Calculated properties

dehydrated amorphous SiO₂ with strained, exposed Si sites and 1.4 free OH/nm², C atom (in C2H3O2; bonded to 3 H and C) of reacted acetic acid (split into C2H3O2 (on Si) and H (on O)), adsorbate coverage of 0.69 per nm²; PBEsol ΔSCF on r²SCAN+rVV10 geometries (remark: not checked against measurements; one small patch, and a learned potential made the glass; the surface is metastable, as it has a lower form; other products may be lower); core-level C 1s binding-energy shift (relative to C bonded to 3 H and C in gaseous AcOH) -0.03 eV